HfNi₆Si₄(011̄2) surface in R3̄m, no. 166 by r2SCAN meta-GGA (remark: on (01−12), N next to Si, H to Ni) => kinetic barrier to dissociative adsorption of NH₃ gas with the r2SCAN meta-GGA 0.40 eV, r2SCAN activation energy for dissociation of adsorbed NH₃ 0.99 eV, energy of the NH₃ dissociation transition state with the r2SCAN functional 0.402 eV